{"formula": "In₅Se₈ (001)", "sg": "P-42m, tetragonal", "xc": "r2SCAN", "surface energy [J/m²]": 0.04}
{"formula": "NaBC", "sg": "P6₃/mmc, hexagonal", "xc": "r2SCAN", "net magnetic moment [μB per atom]": 0.00}
{"formula": "Ca₆PbO₈", "sg": "Fm-3m, cubic", "xc": "HSE06", "formation energy [eV per atom]": -2.58}
{"formula": "Ca₃Pt₇B₂", "sg": "R-3m, rhombohedral", "xc": "r2SCAN", "bulk modulus [GPa]": 155}
{"formula": "CdAlSbTe", "sg": "Pca2₁, orthorhombic", "xc": "r2SCAN", "density [g/cm³]": 5.04, "energy above competing phases [meV/atom]": 12, "cohesive energy [eV/atom]": 2.77}
{"formula": "KPtIn₆ (101)", "sg": "P4/mmm, tetragonal", "xc": "r2SCAN", "work function [eV]": 3.23}
{"formula": "TlSn2Te3", "sg": "Immm", "xc": "r2SCAN+rVV10", "plasma frequency along a [eV]": 3.35, "plasma frequency along b [eV]": 5.27, "plasma frequency along c [eV]": 3.50, "highest plasma frequency of any direction [eV]": 5.27}
{"formula": "ScPtGe", "sg": "Pnma, orthorhombic", "xc": "r2SCAN", "ratio of the second-greatest to the greatest of the three principal plasma energies": 0.72, "share of sunlight that a flat surface absorbs [%]": 49, "transmittance of daylight through a film 10 nm thick [%]": 34, "plasmonic quality −ε1/ε2 at 633 nm": 0.00, "reflectance at 633 nm [%]": 44, "contrast of the reflectance between polarisations at 633 nm [points]": 15}
{"formula": "MgIn₅S₈ (211)", "sg": "F-43m, cubic", "xc": "r2SCAN", "surface energy [J/m²]": 0.34}
{"formula": "Zr₅Sb₃As", "sg": "P6₃/mcm, hexagonal", "xc": "r2SCAN+rVV10", "volume [Å³ per atom]": 21.1}
{"formula": "ordered ZrSn₁.₅Si₀.₅", "sg": "Pmma, orthorhombic", "xc": "the Boltzmann equation for a metal (r2SCAN, scaled by Ziman's formula, with PBEsol's spin-orbit correction)", "phonon-limited resistivity at 77 K by Ziman's formula in r2SCAN, with any correction for spin-orbit coupling [μΩ cm]": 4.67}
{"formula": "Sc5Hf3N8", "sg": "R-3m", "xc": "r2SCAN", "plasma energy in r2SCAN [eV]": 6.05, "resistivity at 300 K of a square wire 8 nm wide in r2SCAN [μΩ cm]": 26.8, "phonon-limited resistivity at 77 K by Ziman's formula in r2SCAN [μΩ cm]": 0.54, "Drude lifetime of the electrons at 300 K in r2SCAN [fs]": 13.2, "rise of the phonon-limited resistivity with temperature at 300 K in r2SCAN [% per K]": 0.502, "ratio of the highest to the lowest resistivity by direction in r2SCAN": 1.01}